We ran PBEsol on S7 Ta1 Y3 (space group Cmcm, #63) and found that its bulk modulus is 83 GPa.